| formula | case | functional | remark | bond length In-O [Å] | bond length In-N [Å] | shortest bond length In-O (to the surface) [Å] | longest bond length In-O (to the surface) [Å] | height above the adsorbate-free surface's top heavy atom [Å] |
|---|---|---|---|---|---|---|---|---|
| hydroxyl-covered wurtzite-type ZnO(0001) bearing 5.6 bridge-bonded OH groups per square nanometer | In atom (in C2H7InNO; bonded to O and N, and to 2 O of the surface) of the adsorbed product of the step O-In(NMe2)2* + H2O → O-In(NMe2)(OH)* + HNMe2 (earlier: In(NMe2)3 monomer binds at O-H and loses NMe2 as HNMe2), surface coverage 0.92 nm⁻² | r²SCAN+rVV10 | the slab has an unscreened polarization field; the product may have lower forms | 2.01 | 2.21 | 1.98 | 2.14 | 1.6 |